Calculations on an O atom (bonded to 2 In and 1 Ga at 1.88 to 2.18 Å) in a-In-Ga-O (cation ratio In:Ga = 1:1) (pristine structure from quench run 6) with HSE06 on r2SCAN geometries (remark: such values missed their lab check; a learned potential made the glass) yield a ¹⁷O C_Q of 2.82 MHz. Calculations on an O atom (bonded to 1 In, 1 Ga and 1 Zn; 3.42 Å from the defect) at interstitial H (charge -1; as H on metal; nearest metals Zn at 1.8 Å, In at 1.9 Å, Ga at 2.6 Å, Ga at 3.0 Å and In at 3.0 Å) in amorphous In-Ga-Zn-O (In:Ga:Zn = 3:2:1) with DFT (r2SCAN) (remark: such values missed their lab check; a learned potential made the glass; usually not the lowest form at this charge) yield a ¹⁷O C_Q of 5.29 MHz and a quadrupole asymmetry parameter η of 0.61. Calculations on an O atom (bonded to 3 In and 1 Zn; 3.72 Å from the defect) at an O vacancy (charge +2; the missing O was bonded to 3 In; nearest metals In at 1.9 Å, In at 2.0 Å, In at 2.2 Å, In at 3.7 Å and In at 3.9 Å) in a-In-Zn-O (cation ratio In:Zn = 5:1) with DFT (r2SCAN) (remark: such values missed their lab check; a learned potential made the glass) yield a ¹⁷O C_Q of 2.73 MHz and a quadrupole asymmetry parameter η of 0.14. Calculations on an O atom (bonded to 4 In; 3.27 Å from the defect) at an O vacancy with one H 3.3 Å away (charge -1; as H on metal; the missing O was bonded to 3 In and 1 Zn; the metals nearest to the vacant site are In at 1.8 Å, In at 1.9 Å, In at 2.0 Å, In at 3.4 Å and In at 3.5 Å) in a-In-Zn-O (cation ratio In:Zn = 2:1) with LAK on r2SCAN geometries (remark: such values missed their lab check; a learned potential made the glass; metals trap two of the electrons, and in HSE06 such forms are almost never as stable as charge +1) yield a ¹⁷O C_Q of 2.88 MHz. With DFT (r2SCAN), we obtain for an O atom (bonded to 1 In, 1 Ga and 2 Zn; 3.43 Å from the defect) at an O vacancy (charge +2; the missing O was bonded to 1 In, 1 Ga and 1 Zn; nearest metals Zn at 2.4 Å, Ga at 2.8 Å, In at 2.9 Å, Ga at 3.1 Å and Ga at 3.2 Å) in amorphous In-Ga-Zn-O (In:Ga:Zn = 1:2:1) (remark: such values missed their lab check; a learned potential made the glass) a ¹⁷O C_Q of 4.08 MHz and a quadrupole asymmetry parameter η of 0.44. Calculations on an O atom (bonded to 1 In and 2 Ga; 2.75 Å from the defect) at an O vacancy (charge +2; the missing O was bonded to 1 In and 2 Ga; nearest metals Ga at 1.9 Å, In at 2.2 Å, Ga at 2.3 Å, Ga at 3.2 Å and Ga at 3.3 Å) in a-In-Ga-O (cation ratio In:Ga = 1:5) with DFT (r2SCAN) (remark: such values missed their lab check; a learned potential made the glass) yield a ¹⁷O C_Q of 5.49 MHz and a quadrupole asymmetry parameter η of 0.32. Calculations on an O atom (bonded to 1 In and 2 Ga; 3.11 Å from the defect) at interstitial H (charge +1; as a hydroxyl; nearest metals Ga at 2.4 Å, Zn at 2.6 Å, Zn at 2.7 Å, In at 2.7 Å and Ga at 3.0 Å) in amorphous In-Ga-Zn-O (In:Ga:Zn = 2:1:3) with DFT (r2SCAN) (remark: such values missed their lab check; a learned potential made the glass) yield a ¹⁷O C_Q of 5.04 MHz and a quadrupole asymmetry parameter η of 0.34. Calculations on an O atom (bonded to 3 In and 1 Ga at 1.85 to 2.57 Å) in a-In-Ga-O (cation ratio In:Ga = 2:1) (pristine structure from quench run 5) with HSE06 on r2SCAN geometries (remark: such values missed their lab check; a learned potential made the glass) yield a ¹⁷O C_Q of -2.37 MHz. With HSE06 on r2SCAN geometries, we obtain for an O atom (bonded to 3 In; 2.56 Å from the defect) at interstitial H (charge -1; as a hydroxyl; nearest metals Zn at 2.5 Å, In at 2.6 Å, In at 2.8 Å, Zn at 2.8 Å and In at 3.5 Å) in amorphous In-Zn oxide (In:Zn = 1:1) (remark: such values missed their lab check; a learned potential made the glass; it may ionize in a larger cell; metals trap two of the electrons, and in HSE06 such forms are almost never as stable as charge +1; includes a lasting rearrangement of the glass) a ¹⁷O C_Q of 6.25 MHz. Calculations on an O atom (bonded to 2 In and 1 Zn; 2.43 Å from the defect) at an O vacancy holding two H (charge +2; as one H on metal and a hydroxyl; the missing O was bonded to 2 In and 1 Ga; nearest metals Ga at 1.8 Å, In at 2.1 Å, In at 2.5 Å, Ga at 2.9 Å and Zn at 3.1 Å) in amorphous In-Ga-Zn oxide (In:Ga:Zn = 2:3:1) with LAK on r2SCAN geometries (remark: such values missed their lab check; a learned potential made the glass) yield a ¹⁷O C_Q of 5.06 MHz. Calculations on an O atom (bonded to 3 Ga; 3.32 Å from the defect) at an O vacancy (charge 0; the missing O was bonded to 2 Ga and 2 Zn; nearest metals Zn at 1.6 Å, Zn at 1.6 Å, Ga at 1.9 Å, Ga at 2.5 Å and Ga at 3.5 Å) in a-Ga-Zn-O (cation ratio Ga:Zn = 2:1) with HSE06 on r2SCAN geometries (remark: such values missed their lab check; a learned potential made the glass) yield a ¹⁷O C_Q of 4.49 MHz. Calculations on an O atom (bonded to 3 In; 2.57 Å from the defect) at an O vacancy holding two H (charge 0; as two H on metals; the missing O was bonded to 3 In and 1 Ga; nearest metals Ga at 1.8 Å, In at 2.3 Å, In at 2.4 Å, In at 2.5 Å and In at 3.6 Å) in amorphous In-Ga-Zn-O (In:Ga:Zn = 10:1:1) with HSE06 on r2SCAN geometries (remark: such values missed their lab check; a learned potential made the glass; includes a lasting rearrangement of the glass) yield a ¹⁷O C_Q of 5.06 MHz. Calculations on an O atom (bonded to 1 Ga and 2 Zn; to 1 In, 1 Ga and 2 Zn without the defect; 2.88 Å from the defect) at an O vacancy (charge 0; the missing O was bonded to 1 In, 1 Ga and 2 Zn; nearest metals In at 1.5 Å, Zn at 1.8 Å, Ga at 2.0 Å, Zn at 2.5 Å and Ga at 3.6 Å) in amorphous In-Ga-Zn-O (In:Ga:Zn = 1:3:2) with DFT (r2SCAN) (remark: such values missed their lab check; a learned potential made the glass; the sign means little, as η is near 1) yield a ¹⁷O C_Q of 2.85 MHz and a quadrupole asymmetry parameter η of 0.98. With HSE06 on r2SCAN geometries, we obtain for an O atom (bonded to 3 In; 2.83 Å from the defect) at an O vacancy (charge 0; the missing O was bonded to 2 In and 1 Ga; nearest metals In at 1.3 Å, In at 1.9 Å, Ga at 2.6 Å, Zn at 3.1 Å and In at 3.9 Å) in amorphous In-Ga-Zn-O (In:Ga:Zn = 4:1:1) (remark: such values missed their lab check; a learned potential made the glass) a ¹⁷O C_Q of 5.14 MHz. With HSE06 on r2SCAN geometries, we obtain for an O atom (neighbours Ga at 1.80 Å (which has 4 O), Ga at 1.89 Å (5 O), Zn at 1.99 Å (5 O); 2.7 Å from the defect) at interstitial H (charge -1; as H on metal; nearest metals Ga at 1.6 Å, Ga at 2.5 Å, Zn at 2.7 Å, Ga at 2.8 Å and Zn at 3.0 Å) in a-Ga-Zn-O (cation ratio Ga:Zn = 1:1) (remark: such values missed their lab check; a learned potential made the glass; usually not the lowest form at this charge; includes a lasting rearrangement of the glass) a ¹⁷O C_Q of 4.22 MHz and a quadrupole asymmetry parameter η of 0.76. With DFT (r2SCAN), we obtain for an O atom (bonded to 3 In and 1 Ga; to 2 In and 1 Ga without the defect; 2.67 Å from the defect) at interstitial H (charge +1; as a hydroxyl; nearest metals Ga at 2.4 Å, Zn at 2.4 Å, Zn at 2.7 Å, In at 3.0 Å and In at 3.2 Å) in amorphous In-Ga-Zn oxide (In:Ga:Zn = 3:1:1) (remark: such values missed their lab check; a learned potential made the glass) a ¹⁷O C_Q of -2.77 MHz and a quadrupole asymmetry parameter η of 0.54. With DFT (r2SCAN), we obtain for an O atom (bonded to 3 Ga; 2.81 Å from the defect) at an O vacancy (charge +2; the missing O was bonded to 3 Ga; nearest metals Ga at 2.4 Å, Ga at 2.7 Å, Ga at 2.8 Å, Ga at 3.0 Å and Ga at 3.0 Å) in amorphous Ga2O3 (remark: such values missed their lab check; a learned potential made the glass) a ¹⁷O C_Q of 5.16 MHz and a quadrupole asymmetry parameter η of 0.46. Calculations on an O atom (bonded to 3 Ga; 3.16 Å from the defect) at an O vacancy holding two H (charge +2; as one H on metal and a hydroxyl; the missing O was bonded to 1 In, 1 Ga and 1 Zn; nearest metals Ga at 2.0 Å, In at 2.2 Å, Zn at 2.2 Å, Ga at 3.2 Å and Ga at 3.8 Å) in amorphous In-Ga-Zn-O (In:Ga:Zn = 1:4:1) with LAK on r2SCAN geometries (remark: such values missed their lab check; a learned potential made the glass) yield a ¹⁷O C_Q of 5.75 MHz. With HSE06 on r2SCAN geometries, we obtain for an O atom (bonded to 1 In, 1 Ga and 1 Zn; 2.90 Å from the defect) at an O vacancy holding one H (charge +1; as H on metal; the missing O was bonded to 1 Ga and 3 Zn; nearest metals Zn at 1.7 Å, Zn at 2.1 Å, Ga at 2.7 Å, Zn at 2.7 Å and Ga at 3.5 Å) in amorphous In-Ga-Zn oxide (In:Ga:Zn = 1:3:6) (remark: such values missed their lab check; a learned potential made the glass) a ¹⁷O C_Q of 5.31 MHz. Calculations on an O atom (neighbours Zn at 1.96 Å (which has 3 O), Zn at 2.05 Å (5 O), In at 2.13 Å (6 O), In at 2.28 Å (5 O); 2.53 Å from the defect) at an O vacancy with one H 3.0 Å away (charge -1; as H on metal; the missing O was bonded to 1 Ga and 2 Zn; the metals nearest to the vacant site are Ga at 1.6 Å, Zn at 1.7 Å, Zn at 2.0 Å, Zn at 3.0 Å and Zn at 3.2 Å) in amorphous In-Ga-Zn-O (In:Ga:Zn = 5:1:3) with HSE06 on r2SCAN geometries (remark: such values missed their lab check; a learned potential made the glass; it may ionize in a larger cell; metals trap two of the electrons, and in HSE06 such forms are almost never as stable as charge +1) yield a ¹⁷O C_Q of 1.99 MHz and a quadrupole asymmetry parameter η of 0.46. Calculations on an O atom (bonded to 1 In and 3 Zn; 3.72 Å from the defect) at an O vacancy (charge +2; the missing O was bonded to 1 In and 3 Zn; nearest metals Zn at 2.1 Å, Zn at 2.3 Å, In at 2.6 Å, Zn at 2.9 Å and Zn at 2.9 Å) in a-In-Zn-O (cation ratio In:Zn = 1:2) with LAK on r2SCAN geometries (remark: such values missed their lab check; a learned potential made the glass; the sign means little, as η is near 1) yield a ¹⁷O C_Q of 2.10 MHz. Calculations on an O atom (bonded to 4 In; 3.13 Å from the defect) at interstitial H (charge -1; as H on metal; nearest metals In at 1.8 Å, In at 1.9 Å, In at 2.9 Å, In at 3.2 Å and In at 3.3 Å) in a-In-Ga-O (cation ratio In:Ga = 3:1) with LAK on r2SCAN geometries (remark: such values missed their lab check; a learned potential made the glass; usually not the lowest form at this charge) yield a ¹⁷O C_Q of 2.90 MHz. With HSE06 on r2SCAN geometries, we obtain for an O atom (bonded to 2 Ga and 1 Zn at 1.84 to 1.97 Å) in a-Ga-Zn-O (cation ratio Ga:Zn = 5:1) (pristine structure from quench run 3) (remark: such values missed their lab check; a learned potential made the glass) a ¹⁷O C_Q of 5.91 MHz. With HSE06 on r2SCAN geometries, we obtain for an O atom (bonded to 1 In and 3 Zn at 1.93 to 2.13 Å) in amorphous In-Zn oxide (In:Zn = 1:5) (defect-free, quenched sample 5) (remark: such values missed their lab check; a learned potential made the glass) a ¹⁷O C_Q of -0.83 MHz. With HSE06 on r2SCAN geometries, we obtain for an O atom (bonded to 2 In and 2 Zn; 3.83 Å from the defect) at an O vacancy (charge +2; the missing O was bonded to 4 Zn; nearest metals Zn at 1.9 Å, Zn at 2.1 Å, Zn at 2.4 Å, Zn at 2.9 Å and Zn at 2.9 Å) in amorphous In-Zn oxide (In:Zn = 1:3) (remark: such values missed their lab check; a learned potential made the glass) a ¹⁷O C_Q of -3.61 MHz. Calculations on an O atom (bonded to 1 Ga and 2 Zn; 2.79 Å from the defect) at an O vacancy (charge 0; the missing O was bonded to 2 Ga and 1 Zn; nearest metals Ga at 1.6 Å, Ga at 1.8 Å, Zn at 2.5 Å, Zn at 3.0 Å and Zn at 3.4 Å) in a-Ga-Zn-O (cation ratio Ga:Zn = 1:5) with LAK on r2SCAN geometries (remark: such values missed their lab check; a learned potential made the glass) yield a ¹⁷O C_Q of 4.53 MHz. With DFT (r2SCAN), we obtain for an O atom (bonded to 1 In, 1 Ga and 2 Zn; 2.91 Å from the defect) at an O vacancy holding one H (charge -1; as H on metal; the missing O was bonded to 1 In, 1 Ga and 2 Zn; nearest metals In at 1.7 Å, Zn at 2.1 Å, Zn at 2.2 Å, Ga at 2.6 Å and Ga at 3.5 Å) in amorphous In-Ga-Zn-O (In:Ga:Zn = 1:1:2) (remark: such values missed their lab check; a learned potential made the glass; metals trap two of the electrons, and in HSE06 such forms are almost never as stable as charge +1) a ¹⁷O C_Q of 4.28 MHz and a quadrupole asymmetry parameter η of 0.39. Calculations on an O atom (bonded to 1 Ga and 3 Zn; 3.96 Å from the defect) at an O vacancy holding one H (charge -1; as H on metal; the missing O was bonded to 1 Ga and 3 Zn; nearest metals Zn at 1.6 Å, Zn at 1.8 Å, Ga at 1.9 Å, Zn at 2.0 Å and In at 3.4 Å) in amorphous InGaZnO4 with HSE06 on r2SCAN geometries (remark: such values missed their lab check; a learned potential made the glass; metals trap two of the electrons, and in HSE06 such forms are almost never as stable as charge +1) yield a ¹⁷O C_Q of -2.88 MHz. Calculations on an O atom (bonded to 1 In and 2 Ga at 1.79 to 2.12 Å) in a-In-Ga-O (cation ratio In:Ga = 1:2) (pristine structure from quench run 7) with DFT (r2SCAN) (remark: such values missed their lab check; a learned potential made the glass) yield a ¹⁷O C_Q of 4.98 MHz and a quadrupole asymmetry parameter η of 0.21. Calculations on an O atom (bonded to 1 In and 2 Zn at 1.86 to 2.10 Å) in amorphous In-Ga-Zn-O (In:Ga:Zn = 2:1:2) (pristine structure from quench run 6) with HSE06 on r2SCAN geometries (remark: such values missed their lab check; a learned potential made the glass) yield a ¹⁷O C_Q of 3.56 MHz. With DFT (r2SCAN), we obtain for an O atom (bonded to 1 Ga and 3 Zn; 3.37 Å from the defect) at an O vacancy (charge +2; the missing O was bonded to 4 Zn; nearest metals Zn at 2.2 Å, Zn at 2.6 Å, Zn at 2.8 Å, Ga at 3.1 Å and Zn at 3.3 Å) in amorphous Ga-Zn oxide (Ga:Zn = 1:2) (remark: such values missed their lab check; a learned potential made the glass; includes a lasting rearrangement of the glass) a ¹⁷O C_Q of -1.60 MHz and a quadrupole asymmetry parameter η of 0.64. Calculations on an O atom (bonded to 3 In; 3.86 Å from the defect) at interstitial H (charge -1; as a hydroxyl; nearest metals In at 2.5 Å, In at 2.7 Å, In at 2.8 Å, In at 2.9 Å and In at 2.9 Å) in amorphous In2O3 with LAK on r2SCAN geometries (remark: such values missed their lab check; a learned potential made the glass; it may ionize in a larger cell; metals trap two of the electrons, and in HSE06 such forms are almost never as stable as charge +1; includes a lasting rearrangement of the glass) yield a ¹⁷O C_Q of 3.87 MHz.